| Crystal | Symmetry | observed | Functional | Remark | Magnetic moment [μB/atom] |
|---|---|---|---|---|---|
| NaBiSe2 | R-3m | - | r2SCAN+rVV10 | - | 0.0 |
| NaB2CN | Pmc21 | - | DFT (r2SCAN) | - | 0.0 |
| Li₅Cu₉Al₂Si₄ (lithium copper aluminum silicide) | No. 115 | - | DFT (PBEsol) | - | 0.0 |
| Ca₂Al₃O₆ (calcium aluminum oxide) | No. 217 | - | DFT (r2SCAN) | - | 0.0 |
| cubic cesium triiodogermanate | - | - | r2SCAN+rVV10 | - | 0.0 |
| zeta-phase Ta₄C₃ | - | - | DFT (PBE) | - | 0.0 |
| tetragonal TlSe | I4/mcm | - | hybrid DFT (HSE06) | - | 0.0 |
| Li₃Mn₂NbO₆ (lithium manganese niobium oxide) | No. 12 | - | r2SCAN+U | - | 0.0 |
| holmium lithium fluoride | No. 65 | LiHoF4 (scheelite, I41/a): saturation moment per atom 1.16 μB (4.2 K) | r2SCAN+rVV10 | 4f moments left out | 0.0 |
| NdMg6Pt3 | P-6m2 | - | DFT (r2SCAN) | 4f moments left out | 0.0 |
| Re-Fe-Ru-Ga compound ReFe₄Ru₇Ga₄ | No. 215 | - | DFT (r2SCAN) | - | 0.0 |
| Cs3Sr2Cl7 | I4/mmm | - | hybrid DFT (HSE06) | - | 0.0 |
| KCo₂Se₂ (potassium cobalt selenide) | No. 139 | - | DFT (r2SCAN) | - | 0.2 |
| LuAsTe | No. 62 | - | DFT (r2SCAN) | - | 0.0 |
| SrZnV2O7 | P21/c | - | DFT (r2SCAN) | - | 0.0 |
| ThTi₂N₄ (thorium titanium nitride) | No. 65 | - | DFT (r2SCAN) | - | 0.0 |
| Cr₄NiSb₅ (chromium nickel antimonide) | No. 5 | - | DFT (r2SCAN) | - | 0.0 |
| Mn3Fe2F12 | R-3c | - | r2SCAN+U | - | 0.3 |
| MgFeIrS4 | Imma | - | DFT (r2SCAN) | - | 0.0 |
| Ba-Zn compound Ba₂Zn₃ | No. 43 | - | DFT (r2SCAN) | - | 0.0 |
| B20 PdGa | - | - | DFT (PBE) | - | 0.0 |
| SnSiS4 | I-4 | - | r2SCAN+rVV10 | - | 0.0 |
| Be₂Ga₂O₅ (beryllium gallium oxide) | No. 15 | - | DFT (r2SCAN) | - | 0.0 |
| Li2GeVO5 | P4/nmm | - | r2SCAN+U | the magnetic order is undecided | 0.0 |
| K₂PdS₂ (potassium palladium sulfide) | No. 71 | - | HSEsol | - | 0.0 |
| Li₃BaMg₂Sb₃ (lithium barium magnesium antimonide) | No. 115 | - | HSEsol | - | 0.0 |
| Cs₂ThCl₆ (cesium thorium chloride) | No. 63 | - | r2SCAN+rVV10 | - | 0.0 |
| Y₂Os₂Rh₃B₄ (yttrium osmium rhodium boride) | No. 69 | - | DFT (r2SCAN) | - | 0.0 |
| CaMnO2 | R-3m | - | hybrid DFT (HSE06) | - | 0.0 |
| NiAsP | No. 9 | - | DFT (r2SCAN) | - | 0.0 |
| Hf-Nb-V compound Hf₂NbV₆ | No. 141 | - | DFT (PBE) | - | 0.0 |
| MgTiH6 | R-3m | - | DFT (PBE) | - | 0.0 |